compound & system & theory & remark & result \\
\hline
isolated neutral Cd–Sn atom pair & lowest state found, referenced to the free atoms & scalar-relativistic PBE0 & not checked against measurements & potential energy of interaction with the atoms 0.35 Å apart 9050.7 eV; potential energy of interaction with the atoms 0.4 Å apart 6268.2 eV; potential energy of interaction with the atoms 0.45 Å apart 4546.9 eV; potential energy of interaction with the atoms 0.5 Å apart 3390.3 eV; potential energy of interaction with the atoms 0.6 Å apart 1930.1 eV; potential energy of interaction with the atoms 0.7 Å apart 1112.5 eV \\
isolated neutral Kr–Pb atom pair & lowest state found, referenced to the free atoms & scalar-relativistic PBE0 & not checked against measurements; lacks spin-orbit coupling, which matters here & potential energy of interaction with the atoms 1.8 Å apart 13.36 eV; potential energy of interaction with the atoms 2 Å apart 6.523 eV; potential energy of interaction with the atoms 2.2 Å apart 3.108 eV; potential energy of interaction with the atoms 2.4 Å apart 1.408 eV; potential energy of interaction with the atoms 2.6 Å apart 0.580 eV; potential energy of interaction with the atoms 2.8 Å apart 0.196 eV \\
isolated neutral B–Se atom pair & lowest state found, referenced to the free atoms & scalar-relativistic LDA & not checked against measurements & potential energy of interaction with the atoms 0.35 Å apart 1011.0 eV; potential energy of interaction with the atoms 0.4 Å apart 721.6 eV; potential energy of interaction with the atoms 0.45 Å apart 518.0 eV; potential energy of interaction with the atoms 0.5 Å apart 377.6 eV; potential energy of interaction with the atoms 0.6 Å apart 212.1 eV; potential energy of interaction with the atoms 0.7 Å apart 127.3 eV \\
an isolated pair of neutral Te and Cs atoms & lowest electronic state found, relative to the separate atoms & scalar-relativistic Hartree-Fock & not checked against measurements & potential energy of interaction with the atoms 1.4 Å apart 82.85 eV; potential energy of interaction with the atoms 1.5 Å apart 59.40 eV; potential energy of interaction with the atoms 1.6 Å apart 42.61 eV; potential energy of interaction with the atoms 1.8 Å apart 22.18 eV; potential energy of interaction with the atoms 2 Å apart 11.75 eV; potential energy of interaction with the atoms 2.2 Å apart 5.817 eV \\
an isolated pair of neutral Se and Ag atoms & lowest electronic state found, relative to the separate atoms & scalar-relativistic MP2 & not checked against measurements & potential energy of interaction with the atoms 0.45 Å apart 3289.4 eV; potential energy of interaction with the atoms 0.5 Å apart 2340.6 eV; potential energy of interaction with the atoms 0.6 Å apart 1281.6 eV; potential energy of interaction with the atoms 0.7 Å apart 762.4 eV; potential energy of interaction with the atoms 0.8 Å apart 470.1 eV; potential energy of interaction with the atoms 0.9 Å apart 290.0 eV \\
isolated neutral Mg–Mn atom pair & lowest state found, referenced to the free atoms & scalar-relativistic MP2 & not checked against measurements & potential energy of interaction with the atoms 0.45 Å apart 842.2 eV; potential energy of interaction with the atoms 0.5 Å apart 616.9 eV; potential energy of interaction with the atoms 0.6 Å apart 358.1 eV; potential energy of interaction with the atoms 0.7 Å apart 225.6 eV; potential energy of interaction with the atoms 0.9 Å apart 95.65 eV; potential energy of interaction with the atoms 1 Å apart 61.74 eV \\
isolated neutral Mg–Ca atom pair & lowest state found, referenced to the free atoms & scalar-relativistic MP2 & not checked against measurements & potential energy of interaction with the atoms 2.2 Å apart 3.364 eV; potential energy of interaction with the atoms 3.25 Å apart 0.144 eV; potential energy of interaction with the atoms 3.5 Å apart 0.016 eV \\
an isolated pair of neutral H and Ru atoms & lowest electronic state found, relative to the separate atoms & scalar-relativistic ωB97M-V & not checked against measurements & potential energy of interaction with the atoms 0.6 Å apart 58.40 eV; potential energy of interaction with the atoms 0.7 Å apart 32.25 eV; potential energy of interaction with the atoms 0.8 Å apart 17.73 eV; potential energy of interaction with the atoms 0.9 Å apart 9.295 eV; potential energy of interaction with the atoms 1 Å apart 4.228 eV; potential energy of interaction with the atoms 1.1 Å apart 1.138 eV \\
isolated neutral Mg–Ir atom pair & lowest state found, referenced to the free atoms & scalar-relativistic r2SCAN & not checked against measurements & potential energy of interaction with the atoms 0.6 Å apart 743.4 eV; potential energy of interaction with the atoms 0.7 Å apart 437.6 eV; potential energy of interaction with the atoms 0.8 Å apart 269.8 eV \\
isolated neutral Cu–Mo atom pair & lowest state found, referenced to the free atoms & scalar-relativistic LDA & not checked against measurements & potential energy of interaction with the atoms 0.7 Å apart 555.0 eV; potential energy of interaction with the atoms 0.8 Å apart 316.9 eV; potential energy of interaction with the atoms 0.9 Å apart 189.3 eV; potential energy of interaction with the atoms 1 Å apart 116.1 eV; potential energy of interaction with the atoms 1.1 Å apart 71.71 eV; potential energy of interaction with the atoms 1.2 Å apart 44.26 eV \\
isolated neutral Rh–Xe atom pair & lowest state found, referenced to the free atoms & scalar-relativistic ωB97M-V & not checked against measurements & potential energy of interaction with the atoms 0.8 Å apart 676.8 eV; potential energy of interaction with the atoms 0.9 Å apart 430.9 eV; potential energy of interaction with the atoms 1 Å apart 277.5 eV; potential energy of interaction with the atoms 1.1 Å apart 177.8 eV; potential energy of interaction with the atoms 1.2 Å apart 114.4 eV; potential energy of interaction with the atoms 1.3 Å apart 74.41 eV \\
isolated neutral K–Ti atom pair & lowest state found, referenced to the free atoms & scalar-relativistic Hartree-Fock & not checked against measurements & potential energy of interaction with the atoms 0.2 Å apart 8086.9 eV; potential energy of interaction with the atoms 0.25 Å apart 5166.4 eV; potential energy of interaction with the atoms 0.3 Å apart 3398.8 eV; potential energy of interaction with the atoms 0.35 Å apart 2329.8 eV; potential energy of interaction with the atoms 0.4 Å apart 1648.8 eV; potential energy of interaction with the atoms 0.45 Å apart 1198.0 eV \\
isolated neutral Zr–Cd atom pair & lowest state found, referenced to the free atoms & scalar-relativistic ωB97M-V & not checked against measurements & potential energy of interaction with the atoms 2.2 Å apart 2.182 eV; potential energy of interaction with the atoms 2.4 Å apart 0.883 eV; potential energy of interaction with the atoms 2.6 Å apart 0.286 eV; potential energy of interaction with the atoms 2.8 Å apart 0.040 eV \\
isolated neutral Pd–I atom pair & lowest state found, referenced to the free atoms & scalar-relativistic ωB97M-V & not checked against measurements & potential energy of interaction with the atoms 1.4 Å apart 45.62 eV; potential energy of interaction with the atoms 1.5 Å apart 28.69 eV; potential energy of interaction with the atoms 1.6 Å apart 17.70 eV; potential energy of interaction with the atoms 1.8 Å apart 5.820 eV; potential energy of interaction with the atoms 2 Å apart 0.803 eV; potential energy of interaction with the atoms 2.2 Å apart -1.180 eV \\
isolated neutral Na–Hg atom pair & lowest state found, referenced to the free atoms & scalar-relativistic r2SCAN & not checked against measurements & potential energy of interaction with the atoms 1.2 Å apart 49.74 eV; potential energy of interaction with the atoms 1.3 Å apart 33.14 eV; potential energy of interaction with the atoms 1.4 Å apart 22.37 eV; potential energy of interaction with the atoms 1.5 Å apart 15.30 eV; potential energy of interaction with the atoms 1.6 Å apart 10.59 eV; potential energy of interaction with the atoms 1.8 Å apart 5.182 eV \\
isolated neutral Fe–As atom pair & lowest state found, referenced to the free atoms & scalar-relativistic PBE0 & not checked against measurements & potential energy of interaction with the atoms 0.25 Å apart 8968.1 eV; potential energy of interaction with the atoms 0.3 Å apart 5850.9 eV; potential energy of interaction with the atoms 0.35 Å apart 4009.4 eV; potential energy of interaction with the atoms 0.4 Å apart 2703.4 eV; potential energy of interaction with the atoms 0.45 Å apart 1876.2 eV; potential energy of interaction with the atoms 0.5 Å apart 1345.4 eV \\
isolated neutral K–Hf atom pair & lowest state found, referenced to the free atoms & scalar-relativistic PBE0 & not checked against measurements; lacks spin-orbit coupling, which matters here & potential energy of interaction with the atoms 2.8 Å apart 0.086 eV; potential energy of interaction with the atoms 3 Å apart -0.066 eV \\
an isolated pair of neutral Li and Mn atoms & lowest electronic state found, relative to the separate atoms & scalar-relativistic ωB97M-V & not checked against measurements & potential energy of interaction with the atoms 0.7 Å apart 65.83 eV; potential energy of interaction with the atoms 0.8 Å apart 40.05 eV; potential energy of interaction with the atoms 0.9 Å apart 24.71 eV; potential energy of interaction with the atoms 1 Å apart 15.84 eV; potential energy of interaction with the atoms 1.1 Å apart 10.79 eV; potential energy of interaction with the atoms 1.2 Å apart 7.931 eV \\
isolated neutral Zr–Lu atom pair & lowest state found, referenced to the free atoms & scalar-relativistic PBE0 & not checked against measurements & potential energy of interaction with the atoms 2.4 Å apart -1.530 eV \\
isolated neutral C–Cd atom pair & lowest state found, referenced to the free atoms & scalar-relativistic CCSD(T) & not checked against measurements & potential energy of interaction with the atoms 1.6 Å apart 2.257 eV; potential energy of interaction with the atoms 1.8 Å apart 0.229 eV; potential energy of interaction with the atoms 2 Å apart -0.531 eV \\
isolated neutral C–Mo atom pair & lowest state found, referenced to the free atoms & scalar-relativistic ωB97M-V & not checked against measurements & potential energy of interaction with the atoms 1.5 Å apart -4.262 eV \\
isolated neutral Sc–Zr atom pair & lowest state found, referenced to the free atoms & scalar-relativistic MP2 & not checked against measurements & potential energy of interaction with the atoms 1.8 Å apart 0.539 eV; potential energy of interaction with the atoms 2 Å apart -1.558 eV; potential energy of interaction with the atoms 2.2 Å apart -0.259 eV \\
isolated neutral V–Rb atom pair & lowest state found, referenced to the free atoms & scalar-relativistic r2SCAN & not checked against measurements & potential energy of interaction with the atoms 0.25 Å apart 8977.7 eV; potential energy of interaction with the atoms 0.3 Å apart 5906.3 eV; potential energy of interaction with the atoms 0.35 Å apart 4071.9 eV; potential energy of interaction with the atoms 0.4 Å apart 2782.5 eV; potential energy of interaction with the atoms 0.45 Å apart 1966.9 eV; potential energy of interaction with the atoms 0.5 Å apart 1439.3 eV \\
isolated neutral Ta–W atom pair & lowest state found, referenced to the free atoms & scalar-relativistic r2SCAN & not checked against measurements & potential energy of interaction with the atoms 0.45 Å apart 7146.6 eV; potential energy of interaction with the atoms 0.5 Å apart 5021.7 eV; potential energy of interaction with the atoms 0.6 Å apart 2543.8 eV; potential energy of interaction with the atoms 0.7 Å apart 1362.4 eV; potential energy of interaction with the atoms 0.8 Å apart 765.0 eV; potential energy of interaction with the atoms 0.9 Å apart 440.3 eV \\